Simulation summary

NaNbCl6, sheet, -3% biaxial strain in its plane by GGA-PBEsol (remark: doubtful) → height between the outermost atoms 9.426 Å, shortest distance from Na to its first shell of neighbours 2.766 Å, longest distance from Na to its first shell of neighbours 2.894 Å
H2CdO2, nanosheet, under an in-plane biaxial strain of +1% by GGA-PBEsol → height between the outermost atoms 4.093 Å, shortest distance from Cd to its first shell of neighbours 2.315 Å, longest distance from Cd to its first shell of neighbours 2.315 Å
ReWO6, nanosheet by GGA-PBEsol → height between the outermost atoms 6.273 Å, lattice constant a 3.743 Å, lattice constant b 3.768 Å
AuBr, sheet, +6% uniaxial strain in its plane, at right angles to a shortest lattice vector, other dimensions held by GGA-PBEsol → height between the outermost atoms 3.944 Å